First-principles data

At the HSE06 at r²SCAN's lattice level, a complex of a substitutional Na impurity at the Mg site and a H interstitial in magnesium oxide (Fm3̄m) (Cs-symmetric defect, net charge 0) shows a bond length H-O (at the defect) of 0.961 Å, a distance H···O (to the nearest acceptor that the defect's H faces) of 2.273 Å and a bond length Na-H (at the defect) of 1.799 Å. According to HSE06 at r²SCAN's lattice, a complex of a substitutional Y impurity at the Hf site and a H interstitial in hafnium oxide (Pca2₁) (q = 0, point group C1) has a bond length H-O (at the defect) of 0.969 Å and a distance H···O (to the nearest acceptor that the defect's H faces) of 1.953 Å. At the HSE06 at r²SCAN's lattice level, Mg on Al's site next to interstitial H in θ-Al2O3 (C2/m) (charge 0, C1 symmetry) shows a bond length H-O (at the defect) of 0.983 Å and a distance H···O (to the nearest acceptor that the defect's H faces) of 1.784 Å. According to RPBE at r²SCAN's lattice, a complex of a substitutional Al impurity at the Ti site and a H interstitial in tetragonal strontium titanate (I4/mcm) (0 charge state, slightly distorted from Cs to C1 symmetry) (remark: the perfect host has unstable modes in r2SCAN) has a bond length H-O (at the defect) of 0.977 Å, a distance H···O (to the nearest acceptor that the defect's H faces) of 1.902 Å and a mean distance from Al to 6 O neighbours (for the defect's Al) of 1.919 Å.